Computed values

AgAlI4 in Cmcm by DFT-HSE06 → calculated bandgap energy 2.73 eV
Rb2MgH4 in Pnma by DD-r2SCANH with spin-orbit coupling → calculated bandgap energy 6.77 eV
LiSnP in R3m, #160 by DD-r2SCANH with spin-orbit coupling → calculated bandgap energy 1.09 eV
GeAsTe4I3 in P3m1, #156 by r2SCAN+D4 → calculated bandgap energy 0.81 eV
TbInTa2O8 in P2, #3 by DFT-PBEsol (remark: 4f levels left out) → calculated bandgap energy 3.60 eV
erbium aluminate in P63/mmc, #194 by DFT-HSE06 (remark: 4f levels left out) → calculated bandgap energy 5.57 eV
NaLi2PH2 in Pmc21, #26 by G0W0 with spin-orbit coupling → calculated bandgap energy 3.69 eV
In2IBr in P4/mmm, #123 by DFT-HSE06 → calculated bandgap energy 1.25 eV
SrRuH8 in Ccce by DFT-r2SCAN → calculated bandgap energy 3.81 eV
NaCu2VS4 in P-42m, #111 by DFT-r2SCAN → calculated bandgap energy 1.10 eV
In(H2PO2)3 in R-3 by DFT-HSE06 → calculated bandgap energy 6.44 eV
BiGaS2 in Fd-3m by DFT-HSE06 → calculated bandgap energy 0.00 eV
LiBaCl3 in R-3c by DFT-HSE06 → calculated bandgap energy 6.31 eV
KAs4O6Br in P6/mmm, #191 by r2SCAN+rVV10 → calculated bandgap energy 3.66 eV
SeO2 in Pnma by DFT-HSE06 → calculated bandgap energy 4.73 eV
K2HgSe2 in Pbam, #55 by DFT-HSE06 → calculated bandgap energy 2.60 eV
GaTeCl in Pnnm, #58 by r2SCAN+rVV10 → calculated bandgap energy 2.53 eV
Hg2MoTe2O8 in C2/c, #15 by DFT-HSE06 → calculated bandgap energy 4.04 eV
RbCuS in Cmcm, #63 by DFT-HSE06 → calculated bandgap energy 2.83 eV
K3BP2 in C2/c, #15 by r2SCAN+rVV10 → calculated bandgap energy 1.97 eV
CaGeI4 in P21/m, #11 by DFT-HSE06 → calculated bandgap energy 3.10 eV
Na2Li4Br3Cl3 in P4mm by DFT-r2SCAN → calculated bandgap energy 5.75 eV
TlLuO2 in R-3m by DFT-HSE06 → calculated bandgap energy 1.93 eV
La2In2Br in P63/mmc by r2SCAN+rVV10 → calculated bandgap energy 0.00 eV